Calculated properties

pristine ruthenium (0001) substrate, surface Ru atom (bonded to 9 Ru, and to Br of the adsorbate; level with the adsorbate-free surface's top heavy atom; one of 4 alike) beside intact adsorbed HfBr4, at a coverage of 0.99/nm²
functional: r2SCAN ΔSCF on r2SCAN+rVV10 geometries
remark: its lab check passed, but had no case like this
Ru 3d5/2 binding energy (referenced to the Fermi level, calibrated to one measured line): 279.61 eV
Ru 3d5/2 CLS relative to the substrate component: -0.39 eV
initial-state contribution to the Ru 3d5/2 core-level shift relative to the substrate peak: -0.32 eV
core-hole screening contribution to the Ru 3d5/2 BE shift relative to the substrate signal: -0.07 eV